First-principles data

r²SCAN run on La5Co2B6 in R-3m, #166 finished: stiffness coefficient c11 = 218 GPa, stiffness coefficient c12 = 38.0 GPa, stiffness coefficient c13 = 27.8 GPa, stiffness coefficient c33 = 95.9 GPa, stiffness coefficient c44 = 37.8 GPa, stiffness coefficient c14 = 1.9 GPa
r2SCAN+U+rVV10 run on Rb2FeI4 in P21 finished: stiffness coefficient c11 = 17.2 GPa, stiffness coefficient c12 = 5.7 GPa, stiffness coefficient c13 = 9.3 GPa, stiffness coefficient c22 = 16.2 GPa, stiffness coefficient c23 = 8.3 GPa, stiffness coefficient c33 = 21.1 GPa